## intermetallic TmCr4Al8 (space group I4/mmm, tetragonal)
DFT-r2SCAN results
states at the Fermi level per eV per atom of its element (Tm 5d): 0.42
states at the Fermi level per eV per atom of its element (Cr 3d): 0.43
states at the Fermi level per eV per atom of its element (Al 3p): 0.15